Simulation summary

BaSiSe3 [C2/m, monoclinic], (001) surface, 5.3 Å slab | GGA-PBEsol | γ_surf: 0.14 J m-2
EuIrPt [Imma, orthorhombic] | r²SCAN | E_form: -0.85 eV/atom
SrCd2Ge2 [I4/mmm, tetragonal], aluminum at the germanium position, 1 of 10 replaced | r²SCAN | unit cell dimension a: 4.565 Å | cell parameter along the c axis: 11.46 Å | avg. dopant–NN distance (5 neighbors): 2.692 Å | relative change in volume per atom: -0.168 %
ZrMo3S7Te [P3m1, trigonal], neutral vacancy on the sulfur sublattice (site 6 of 7), 36-atom cell, μ_i = μ_i(pure element) | HSE06+D3(BJ) (remark: doubtful: it includes the strain energy of another functional's geometry) | defect formation energy: 4.12 eV
TiTa2Nb5C4 [P3m1, trigonal] | HISS | density of electronic states g(E) within roughly 0.4 eV on either side of the Fermi level: 0.278 states/eV per atom
NiOsAl4B4 [P4/m, tetragonal] | r²SCAN | density of electronic states g(E) within roughly 0.4 eV on either side of the Fermi level: 0.214 states/eV per atom | alloy formation enthalpy from the P4/mbm parent compounds NiAl2B2 and OsAl2B2: -1.058 meV per atom
Ba3Nb4O12 [Im-3m, cubic], neutral barium antisite on the niobium site, 38-atom cell, μ_i = μ_i(pure element) | GGA-PBEsol | defect formation energy: 0.90 eV
Ti3MoPt [Cmcm] | HSE | density of electronic states g(E) within roughly 0.2 eV on either side of the Fermi level: 0.526 states/eV per atom
ZrPt2S2Se4 [Cm, monoclinic], isolated sheet, 4-layer-thick film | optB88-vdW | harmonic mean of the directional hole effective masses: 2.403 m0
CdCo2F6 [P-31m, trigonal], (10-10) surface, 13.4 Å slab | r²SCAN (remark: doubtful: the cell isn't fully relaxed) | maximum site-projected spin moment: 2.695 μ_B
GeCu2O4 [C2/c, monoclinic], sulfur at the oxygen position, 1 of 16 replaced | mBEEF | net μ_spin per cell: 0.000 μ_B | maximum site-projected spin moment: 0.681 μ_B
ZrSSe [P6_3mc, hexagonal], chlorine at the sulfur position, 1 of 8 replaced | HSE06+D3(BJ) | theoretical width of the largest electronic gap close to E_F: 1.073 eV | theoretical E_LUMO − E_HOMO: 0.000 eV [measured: ZrSSe (P-3m1): band gap 1.46 eV (single crystal, n-type, approximate)]
Co4NiIn5 [P4/mmm, tetragonal] | MACE-MPA-0 (machine-learned potential) (remark: without LO-TO splitting) | top zone-centre optical mode: 183 cm⁻¹
Ruddlesden-Popper Sr3Fe2O6, cadmium at the iron position, 1 of 8 replaced | GGA-PBEsol (remark: not the ground state; doubtful) | degree of spin polarisation around E_F: -63.61 %
Ba2FeTaO6 [P4/mmm, tetragonal], neutral interstitial oxygen, 30-atom cell, μ_i = μ_i(pure element) | GGA-PBEsol (remark: not the ground state) | defect formation energy: 1.57 eV
YPtAg, (010) film, about 14 Å thick (on the ordered crystal's own axes), with Lu for the outermost Y | GGA-PBEsol | density of electronic states g(E) within roughly 0.2 eV on either side of the Fermi level: 0.421 states/eV per atom
MoAl [Fd-3m], (001) surface, 4.6 Å film | TM (remark: doubtful: it includes the strain energy of another functional's geometry) | γ_surf: 2.78 J m-2
TiV2C [Cmcm, orthorhombic] | SevenNet-0 (machine-learned potential) (remark: without LO-TO splitting) | top zone-centre optical mode: 514 cm⁻¹
VAlO3 [P21/m], (100) surface, 14.7 Å film | PET-OMat-S (machine-learned potential) (remark: not the ground state) | γ_surf: 1.44 J m-2
FeCo3Ga2 [P4/mmm, tetragonal], (101) surface, 10.8 Å slab | vdW-DF-cx | workfunction: 4.04 eV
Fe6Ga2Al [C2/m], (100) surface, 5.9 Å film | HSE | magnetic moment: 1.89 Bohr magnetons per atom
Ga2SiTe [I-42d, tetragonal], germanium at the silicon position, 1 of 8 replaced | DD-r2SCANH+SOC | theoretical width of the largest electronic gap close to E_F: 1.246 eV | theoretical E_LUMO − E_HOMO: 1.246 eV
MgH4O2I2 [C2/m, monoclinic], sulfur at the iodine position, 1 of 6 replaced | WC | theoretical width of the largest electronic gap close to E_F: 3.696 eV | theoretical E_LUMO − E_HOMO: 0.195 eV
La5Si2Sb [Fmmm], neutral La vacancy (site 1 of 3), 32-atom cell, from the pure elements | GGA-PBEsol | defect formation energy: 0.93 eV